r²SCAN run on Mg4Si in P4/nmm, #129 finished: mean atomic volume = 22 Å³ per atom
r²SCAN run on Mn4IrPt2Ga in I-4m2, #119 finished: formation energy from the elements = -0.5 eV/atom
r²SCAN run on cubic antiperovskite Li3OBr finished: computed smallest valence-to-conduction band separation at the same k-point = 5.17 eV
r2SCAN+U run on CuRh2O4 in I4_1/amd, #141 finished: modulus of rigidity (G) = 52 GPa, elastic modulus (E) = 141 GPa
r2SCAN+rVV10 run on Sn4PoSe3 in Pm-3m, #221 finished: computed E_g = 0.0 eV
r²SCAN run on V5CoGa4 in P4/m, #83 finished: formation energy from the elements = -0.2 eV/atom
HSEsol run on CsRb5Te3 in Pnma, #62 finished: computed band gap with SOC = 2.16 eV, decomposition energy ΔE_d (compound minus competing phases) = 39 meV/atom
HSE06 run on BiNbReO6 in R3, #146 finished: computed E_g = 1.4 eV
r²SCAN run on Y2S3 (0001) in R-3c, #167 finished: IP = 7.7 eV
r2SCAN+rVV10 run on Y2MoO5(O2) in Cc, #9 finished: formation energy from the elements = -2.8 eV/atom
r²SCAN run on Mn2NiZn in Fm-3m, #225 finished: maximum atomic magnetic moment μ_max = 3.72 Bohr magnetons, J_s = 1.82 T, magnitude of the spin polarisation of the Fermi-level density of states = 23 %, energy change from FM to the most stable non-FM ordering = 54 meV per magnetic atom
r2SCAN+U run on LiFe21O32 in C2, #5 finished: B_0 = 171 GPa
r²SCAN run on Nb5N4 in P1, #1 finished: ρ_calc = 8.21 g/cc, decomposition energy ΔE_d (compound minus competing phases) = 72 meV/atom, cohesive energy (E_coh) = 6.87 eV/atom, DOS at the Fermi level = 0.31 per eV per atom
r2SCAN+U run on NaCu2ScF8 in C2/m, #12 finished: formation energy from the elements = -2.9 eV/atom
r²SCAN run on Li2Mn2GaTe5 in P1, #1 finished: maximum atomic magnetic moment μ_max = 4.25 Bohr magnetons, J_s = 0.34 T, magnitude of the spin polarisation of the Fermi-level density of states = 100 %, energy change from FM to the most stable non-FM ordering = 31.5 meV per magnetic atom
r2SCAN+U run on InGaV2O6 in Pna21 finished: ρ_calc = 5.64 g/cc, decomposition energy ΔE_d (compound minus competing phases) = 18 meV/atom